Simulation summary

At the MACE-MPA-0 (machine-learned potential) level, cubic HfO2 shows an energy relative to the Pca21 structure of 48.26 meV/atom.